DFT results

| compound | space group | case | functional | remark | shortest interatomic distance from He in the bulk crystal (charge state 0) [Å] | net charge on the helium atom from Löwdin population analysis, for the bulk defect with total charge 0 [e] | bulk defect relaxation volume (q = 0) [Å^3] |
|---|---|---|---|---|---|---|---|
| SiC | P63mc | interstitial He at the threading edge (a-type) dislocation, 4H polytype, Burgers vector 1/3⟨11-20⟩, line along [0001], glide plane (1-100), lowest core structure found, one defect per 10.1 Å of line | DFT-r2SCAN | - | 2.01 | 0.11 | 3.5 |
| silicon | #227 | He interstitial at the Lomer dislocation, Burgers vector 1/2⟨110⟩, line along ⟨110⟩, glide plane (001), core structure: 5/7 ring, one defect per 15.4 Å of line | DFT-r2SCAN | the crystal between the cell's cores is strongly sheared | 2.40 | 0.06 | 4.4 |